Computed values

O₆PbSb₂ (P3̄1m), pressure: 1.5 GPa / DFT (PBE) / change in volume -1.710 %